First-principles data

compound  space group  system  measured  functional  result
monoclinic Cu2In  #15  biaxially strained by +2.4% in the (010) plane  -  DFT-r2SCAN  calculated band gap 0.0 eV
tetragonal Li2ZnPbO4  #121  in the Li2CdPbO4 lattice  -  GW (G₀W₀@HSE06)  calculated smallest direct gap 2.339 eV
Sr3Ti2ZrO9  P-3m1  +2.4% biaxial strain in the (0001) plane  -  evGW@r2SCAN  calculated band gap 4.5 eV
tetragonal ordered Hg0.5Cd0.5C2N2S2  #82  uniaxially strained by -1.5% along [100]  -  DFT-r2SCAN  volume 20 Å³/atom
chalcopyrite zinc silicon diarsenide  -  external pressure of 1 GPa  ZnSiAs2 (I-42d) at ambient pressure: density 4.69 g/cm³ (298 K, pycnometry); ZnSiAs2 (chalcopyrite, I-42d) at ambient pressure: a = 5.611 Å (298 K)  DFT-r2SCAN  lattice constant a 5.582 Å; lattice constant c 10.88 Å; density 4.766 g/cm³; mean distance to the nearest neighbour 2.377 Å; shortest distance from Si to its first shell of neighbours 2.357 Å; longest distance from Si to its first shell of neighbours 2.357 Å
orthorhombic TaVAl  #74  -  -  DFT-HSE06  density of states within about 0.2 eV of the Fermi level 0.517 states/eV per atom
orthorhombic Sc2Ni2Si  #71  -  -  PET-OMat-S (machine-learned potential)  shear modulus (Hill average) 44.74 GPa; Young's modulus (Hill average) 119.2 GPa; Poisson's ratio (Hill average) 0.332; longitudinal speed of sound in a polycrystal 5.933 km/s; transverse speed of sound in a polycrystal 2.979 km/s; elastic Debye temperature 398.9 K
HfTa3Cr8  P-4m2  -  -  DFT-PBEsol  bulk modulus 247 GPa